DFT results

At the PBE level, Ga₂Al₅P₂As₅ (R3m, #160) (-3% strain applied along the [11̄00] axis) shows a volume of 22.4 Å³/atom. According to PBE, a nanosheet of SnCdSe₂ (in the unit cell of SnGeSe₂) has a mean distance to the nearest neighbour of 2.692 Å, a height between the outermost atoms of 2.960 Å and a mean distance from the Cd site to its 3 nearest neighbours of 2.660 Å. According to PET-OMat-S (machine-learned potential), ordered Hf₀.₅Ti₀.₅MoSi₂ (Pm, #6) has a volume of 15.1 Å³/atom. According to PBEsol, CsCl-type RhIn (Pm-3m) has an energy of formation of -0.43 eV/atom. As measured, unstrained Ga2O3 (α (corundum), R-3c) has a smallest direct gap of 5.3 eV. At the LDA level, alpha-Ga₂O₃ (R3̄c, #167) (-1.5% strain applied along the [11̄00] axis) shows a theoretical smallest direct gap of 3.064 eV. At the PBE+D3(BJ) level, MoReS₂Se₂ (Cm, #8) (-0.8% strain applied along the [010] axis) shows a density of states within about 0.4 eV of the Fermi level of 0.390 states/eV per atom, an energy relative to the unstrained cell of 0.499 meV/atom and a uniaxial stress, positive in tension of -1.216 GPa. At the GW (G₀W₀@PBE) level, SnWO5 (Pm) shows a theoretical band gap of 1.87 eV. At the PBE level, ordered Fe₃Ge₀.₅Si₀.₅ (P4/mmm, #123) (-2% (001) biaxial strain) shows a strain normal to the (001) plane of 2.670 %. At the HSE06 level, SiGe7 (Pmm2) (remark: doubtful: the step to a band edge, which was taken from another method's bands, may not hold here) shows a theoretical band gap of 0.83 eV. According to PBEsol, In₂MoO₆ (P3̄1m, #162) has an energy of formation of -1.72 eV/atom. At the PBE level, ordered Sr₀.₅Ca₀.₅TiO₃ (P4/mmm, #123) shows a theoretical band gap of 1.86 eV. According to HSE06, a nanosheet of VTe₂ has a theoretical band gap of 0.57 eV. At the CHGNet 0.3.0 (machine-learned potential) level, trigonal Te (P3₁21, #152) (-1% (0001) biaxial strain) (remark: doubtful: it relaxed to a cell whose proportions differ from the given one's by over 8%) shows a lowest optical phonon at the zone centre (negative if imaginary) of 17.07 cm⁻¹. According to PBEsol, hcp Cd has a lowest optical phonon at the zone centre (negative if imaginary) of 37.70 cm⁻¹. According to PET-OMat-S (machine-learned potential), CoPt₂Ni (Pmmm, #47) (-1.5% (100) biaxial strain) has a volume of 13.1 Å³/atom. At the MACE-MPA-0 (machine-learned potential) level, BaSrHf2O6 (Cmmm) (remark: without LO-TO splitting) shows a top optical phonon of 760 cm-1.